Calculated properties

AlTaNi₂ in P4/mmm | HSE06 hybrid DFT | lowest optical phonon at the zone centre (negative if imaginary) 139.2 cm⁻¹
Na2UO4 in Pbam, +3% shear strain between [100] and [010] | DFT (PBEsol) | lowest optical phonon at the zone centre (negative if imaginary) 55.65 cm⁻¹ | mean electronic relative permittivity 3.835 | long-wavelength refractive index (mean over directions) 1.958